Simulation summary

- monoclinic hafnia (P21/c), La(Hf)-C(O) complex, charge -2, spin 1/2, on the O site with 4 Hf at a mean 2.20 Å, about C1 symmetry, nucleus: O with 2 Hf at 1.97 to 2.05 Å and 1 La at 2.27 Å, 4.43 Å from the atom with the most spin: r2SCAN on HSE06 geometries quadrupole coupling eQVzz/h of ¹⁷O 1.63 MHz, net spin on the atom (in its Voronoi cell) 0.015 electrons
- α-cristobalite SiO2(101) surface with 4.9 single silanol groups per nm², band of the antisymmetric Si-O stretch of O bonded to two Si (one mode per cell) at the reacting site after the step O-H* + SiMe3Cl → O-SiMe2Cl* + CH4, 1.6 nm² cell: r2SCAN+rVV10 (remark: not checked against measurements; the product may have lower forms) infrared intensity (per cell, field normal to the surface) 370 km/mol